First-principles data

1. 3C-SiC (F-43m) with Se on 3.12% of the Si sites (1.5×10²¹ cm⁻³), periodic array of neutral dopants, at the undoped r2SCAN lattice, site symmetry -43m, no spin-orbit coupling: r²SCAN (remark: not checked against measurements; another form is close in energy, and other methods may prefer it) free electrons per dopant 2